Simulation summary

| Compound | Space group | Method | Result |
|---|---|---|---|
| NbNi$_{6}$In | P4/mmm, tetragonal | r2SCAN | Nb 4d PDOS at E$_{F}$ (states/eV/Nb atom) 0.13; Ni 3d PDOS at E$_{F}$ (states/eV/Ni atom) 0.11; In 5s PDOS at E$_{F}$ (states/eV/In atom) 0.019; In 5p PDOS at E$_{F}$ (states/eV/In atom) 0.20 |
| TmNiP | P6$_{3}$/mmc, hexagonal | r2SCAN | Tm 5d PDOS at E$_{F}$ (states/eV/Tm atom) 0.55; Ni 3d PDOS at E$_{F}$ (states/eV/Ni atom) 0.33; P 3p PDOS at E$_{F}$ (states/eV/P atom) 0.16 |
| TlSr$_{4}$Fe$_{2}$O$_{9}$ | Fmm2, orthorhombic | r²SCAN+U | Tl 6s PDOS at E$_{F}$ (states/eV/Tl atom) 0.016; Tl 6p PDOS at E$_{F}$ (states/eV/Tl atom) 0.012; Sr 4d PDOS at E$_{F}$ (states/eV/Sr atom) 0.005; Fe 3d PDOS at E$_{F}$ (states/eV/Fe atom) 0.18; O 2p PDOS at E$_{F}$ (states/eV/O atom) 0.14 |
| V$_{3}$Mn | R$\bar{3}$m, rhombohedral | r2SCAN | V 3d PDOS at E$_{F}$ (states/eV/V atom) 0.67; Mn 3d PDOS at E$_{F}$ (states/eV/Mn atom) 0.59 |
| TaNb$_{6}$Mo$_{5}$ | Cmmm, orthorhombic | r2SCAN | Ta 5d PDOS at E$_{F}$ (states/eV/Ta atom) 0.82; Nb 4d PDOS at E$_{F}$ (states/eV/Nb atom) 0.48; Mo 4d PDOS at E$_{F}$ (states/eV/Mo atom) 0.54 |
| Cr$_{2}$Ni$_{6}$Pd | C2/m, monoclinic | r2SCAN | Cr 3d PDOS at E$_{F}$ (states/eV/Cr atom) 0.96; Ni 3d PDOS at E$_{F}$ (states/eV/Ni atom) 1.11; Pd 4d PDOS at E$_{F}$ (states/eV/Pd atom) 0.46 |
| Hg$_{5}$Tl$_{2}$Te | Cm, monoclinic | r2SCAN | Hg 5d PDOS at E$_{F}$ (states/eV/Hg atom) 0.001; Tl 6s PDOS at E$_{F}$ (states/eV/Tl atom) 0.013; Tl 6p PDOS at E$_{F}$ (states/eV/Tl atom) 0.096; Te 5s PDOS at E$_{F}$ (states/eV/Te atom) 0.006; Te 5p PDOS at E$_{F}$ (states/eV/Te atom) 0.032 |
| Cu$_{7}$Ag$_{3}$ | P4/mmm, tetragonal | r2SCAN | Cu 3d PDOS at E$_{F}$ (states/eV/Cu atom) 0.096; Ag 4d PDOS at E$_{F}$ (states/eV/Ag atom) 0.043 |
| Ba2Pt3AuSi4 | P-4m2 | r2SCAN | Ba 5d PDOS at E$_{F}$ (states/eV/Ba atom) 0.52; Pt 5d PDOS at E$_{F}$ (states/eV/Pt atom) 0.27; Au 5d PDOS at E$_{F}$ (states/eV/Au atom) 0.16; Si 3p PDOS at E$_{F}$ (states/eV/Si atom) 0.55 |
| MgIrB | P-6m2 | r2SCAN | Ir 5d PDOS at E$_{F}$ (states/eV/Ir atom) 0.26; B 2p PDOS at E$_{F}$ (states/eV/B atom) 0.20 |
| NbPdAu | I4mm | r2SCAN | Nb 4d PDOS at E$_{F}$ (states/eV/Nb atom) 1.29; Pd 4d PDOS at E$_{F}$ (states/eV/Pd atom) 0.29; Au 5d PDOS at E$_{F}$ (states/eV/Au atom) 0.15 |
| Zr$_{2}$RhPt$_{3}$Si$_{4}$ | P$\bar{4}$m2, tetragonal | r2SCAN | Zr 4d PDOS at E$_{F}$ (states/eV/Zr atom) 0.37; Rh 4d PDOS at E$_{F}$ (states/eV/Rh atom) 0.41; Pt 5d PDOS at E$_{F}$ (states/eV/Pt atom) 0.13; Si 3p PDOS at E$_{F}$ (states/eV/Si atom) 0.12 |
| La$_{3}$NiPt$_{3}$ | Imm2, orthorhombic | r2SCAN | La 5d PDOS at E$_{F}$ (states/eV/La atom) 0.85; La 4f PDOS at E$_{F}$ (states/eV/La atom) 0.075; Ni 3d PDOS at E$_{F}$ (states/eV/Ni atom) 0.65; Pt 5d PDOS at E$_{F}$ (states/eV/Pt atom) 0.21 |
| LaPdIn | Pnma, orthorhombic | r2SCAN | La 5d PDOS at E$_{F}$ (states/eV/La atom) 0.70; La 4f PDOS at E$_{F}$ (states/eV/La atom) 0.086; Pd 4d PDOS at E$_{F}$ (states/eV/Pd atom) 0.12; In 5s PDOS at E$_{F}$ (states/eV/In atom) 0.045; In 5p PDOS at E$_{F}$ (states/eV/In atom) 0.36 |
| KSn$_{2}$ | P6$_{3}$/mmc, hexagonal | r2SCAN | Sn 5s PDOS at E$_{F}$ (states/eV/Sn atom) 0.080; Sn 5p PDOS at E$_{F}$ (states/eV/Sn atom) 0.46 |
| Mg$_{8}$Ag$_{6}$Al | R$\bar{3}$, rhombohedral | r2SCAN | Ag 4d PDOS at E$_{F}$ (states/eV/Ag atom) 0.028; Al 3p PDOS at E$_{F}$ (states/eV/Al atom) 0.66 |